Crystal	Space group	System	Functional	Calculated band gap [eV]
Zr3PtAl3Si2	P-62m	-	HSE12s+SOC	0.00
NaK2AgO2	I4/mmm	-	HSE12s	2.55
tetragonal BaO2	-	-0.75% uniaxial strain along [001]	r²SCAN+D3(BJ)-ATM	2.67
cubic BaLu2O4	Fd-3m	on the lattice of BaY2O4	PBEsol	2.70